Formula; Space group; Functional; Relative total energy (P21/c phase taken as zero) [meV per atom]
tin(IV) selenide; Pa-3; r2SCAN+D3(BJ); 155.6